1. B2 S4 W1 in P3̄m1, #164: r2SCAN+rVV10 D_calc 5.06 g/cm^3, E_hull (compound itself excluded from the hull) 14 meV per atom, atomisation energy per atom 5.42 eV per atom
2. SrCaSbI in R3m, gap: G0W0, wavelength: 193, period: 100, width: 30, height: 150: Meep, on r2SCAN with the gap of G0W0@r2SCAN extinction ratio of the wire-grid polariser at a wavelength of 193 nm 26.9 dB, transmittance of the wire-grid polariser at a wavelength of 193 nm 28 %
3. Ga1 Mo2 Nb1 in P4₂/mmc, #131: r2SCAN, from the optical spectrum ħω_p (Drude) 2.78 eV
4. Ba2CeS4 in Pbam: r2SCAN's bands fitted to HSE06's (with spin-orbit coupling) electronic band gap used (HSE06 hybrid functional, spin-orbit effects included) 2.25 eV